DFT results

rhombohedral indium oxide | the study of doping limits (r2SCAN, against HSE06's band edges) | p-type doping limit above the VBM: 0.94 eV | CBM energy minus n-type Fermi-level pinning energy: -2.12 eV
Rb2Mg2SbAs [P4mm] | the study of doping limits (r2SCAN, against HSE06's band edges) | p-type doping limit above the VBM: -0.48 eV | CBM energy minus n-type Fermi-level pinning energy: -0.45 eV